Calculated properties

compound; space group; method; resistivity at 300 K [μΩ cm]
BaCuP; P63/mmc; PBEsol; 48.5
Li3Sn; Fm-3m; r2SCAN; 14.4
rock salt TbAs; -; PBEsol; 20.4
Pd3Ti; I4/mmm, #139; r2SCAN; 11.3